Simulation summary

Crystal & Symmetry & Case & Functional & Remark & Lattice constant a [Å] & Lattice constant c [Å] & Change in volume per atom [%] \\
\hline
NbW3Al2N6 & R3 & C substituting for N (site 3 of 4), 5.56% C & DFT-r2SCAN & doubtful: the cells may differ in a second way, such as a distortion that only some of them made, so their differences needn't come from the stated change & 5.325 & 17.15 & 1.260 \\